[DFT (r2SCAN)] Pd6Cu2AgZn3 [P-1]: average DOS within approximately ±0.4 eV of the Fermi level = 0.407 states/eV per atom, highest Γ-point phonon frequency of the simulation cell = 236.2 cm-1, energy relative to the composition-weighted average of Pd2CuZn and Pd2AgZn in their C2/m forms = 5.872 meV atom⁻¹
[r2SCAN+rVV10] Ti2Ni5Pd [I4/mmm]: average DOS within approximately ±0.4 eV of the Fermi level = 0.693 states/eV per atom, energy relative to the composition-weighted average of TiNi3 and TiPd3 in their Pm-3m forms = 38.76 meV atom⁻¹
[SOGGA] SnPb5SiC [I-4]: average DOS within approximately ±0.4 eV of the Fermi level = 0.290 states/eV per atom
[hybrid DFT (HSE06)] Sc2SnTe [C2/m]: average DOS within approximately ±0.4 eV of the Fermi level = 0.171 states/eV per atom, highest Γ-point phonon frequency of the simulation cell = 224.1 cm-1
[SG4] LaTaTe4 [Cmc2_1] (remark: doubtful: it relaxed to a cell whose proportions differ from the given one's by over 8%): average DOS within approximately ±0.4 eV of the Fermi level = 0.461 states/eV per atom
[DFT (r2SCAN)] Sc3RuLiAg [I4/mmm]: average DOS within approximately ±0.4 eV of the Fermi level = 0.717 states/eV per atom, highest Γ-point phonon frequency of the simulation cell = 372.4 cm-1, energy relative to the composition-weighted average of Sc3RuAg2 and Sc3RuLi2 in their P4/mmm forms = -28.19 meV atom⁻¹
[hybrid DFT (HSE06)] Y2Co2Ga [Immm]: average DOS within approximately ±0.4 eV of the Fermi level = 0.457 states/eV per atom
[AM05] W3Zn2CdMg6 [Fmmm]: average DOS within approximately ±0.4 eV of the Fermi level = 0.819 states/eV per atom
[r2SCAN+SOC] Zn3Al [Pm-3m]: average DOS within approximately ±0.4 eV of the Fermi level = 0.270 states/eV per atom
[DFT (r2SCAN)] ZrTi5N6 [P-3m1]: average DOS within approximately ±0.4 eV of the Fermi level = 0.389 states/eV per atom
[DFT (r2SCAN)] VIr5 [Cmmm]: average DOS within approximately ±0.4 eV of the Fermi level = 0.691 states/eV per atom
[DFT (r2SCAN)] Pb7Si3C4 [R3m]: average DOS within approximately ±0.4 eV of the Fermi level = 0.319 states/eV per atom
[DFT-PBEsol] Ru2PtAl3 [P2/m]: average DOS within approximately ±0.4 eV of the Fermi level = 0.369 states/eV per atom
[DFT (LDA)] eta-AuSn4 [Ccce]: average DOS within approximately ±0.4 eV of the Fermi level = 0.451 states/eV per atom
[DFT (r2SCAN)] MgZnIn [F-43m]: average DOS within approximately ±0.4 eV of the Fermi level = 0.334 states/eV per atom
[DFT (r2SCAN)] HfMn3CuZn [R3m]: average DOS within approximately ±0.4 eV of the Fermi level = 0.885 states/eV per atom, highest Γ-point phonon frequency of the simulation cell = 345.9 cm-1, energy relative to the composition-weighted average of HfCu4Zn and HfMn4Zn in their F-43m forms = 63.35 meV atom⁻¹